First-principles data

Formula, System, Theory, Result
first-order saddle point on the gas-phase protolysis pathway from Sn(OH)2Cl2 + H2O to Sn(OH)3Cl + HCl, on the singlet potential energy surface, ωB97X-D3(BJ), H-Cl distance (forming bond) 1.48 Å; H-Cl Mayer bond order (forming bond) 0.61
gas-phase silylation TS for ReCl5 + SiH4 → Re(SiH3)Cl4 + HCl, via the spin-triplet route, ωB97X-D3(BJ), H-Cl distance (forming bond) 1.56 Å; H-Cl Mayer bond order (forming bond) 0.43
initial complex formed between Sn(OH)3Cl and H2O in the gas phase before protolytic cleavage to Sn(OH)4 and HCl, spin singlet, ωB97X-D3(BJ), H-Cl distance (bond that the reaction forms) 3.82 Å; H-Cl Mayer bond order (bond that the reaction forms) 0.00
the reactant complex of the gas-phase addition Ta((CH3)3CN)(N(CH3)2)3 + HCl → Ta((CH3)3CNH)(N(CH3)2)3Cl, singlet, ωB97X-D3(BJ), H-Cl distance (bond that the reaction breaks) 1.43 Å; H-Cl Mayer bond order (bond that the reaction breaks) 0.70; Ta-Cl distance (bond that the reaction forms) 3.66 Å; Ta-Cl Mayer bond order (bond that the reaction forms) 0.13; H-N distance (bond that the reaction forms) 1.51 Å; H-N Mayer bond order (bond that the reaction forms) 0.20
first-order saddle point on the gas-phase protolysis pathway from Nb(CH3O)Cl4 + CH3OH to Nb(CH3O)2Cl3 + HCl, on the singlet potential energy surface, ωB97X-D3(BJ), H-Cl distance (forming bond) 1.41 Å; H-Cl Mayer bond order (forming bond) 0.70
first-order saddle point on the gas-phase protolysis pathway from SiH2Cl2 + CH3SH to SiH2ClSCH3 + HCl, on the singlet potential energy surface, ωB97X-D3(BJ), H-Cl distance (forming bond) 1.78 Å; H-Cl Mayer bond order (forming bond) 0.28